First-principles data

According to PBEsol, CoAl3 in P4/mmm has a bulk modulus B of 113 GPa.